{"compound": "TlLi3Te2Se", "space_group": "P4/mmm", "method": "PBE", "remark": "doubtful: the cell and its end members may not have kept one structure", "Li3TlTe3–Li3TlSe3 mixing energy (Pm-3m endmembers as reference) [meV per atom]": 17.55}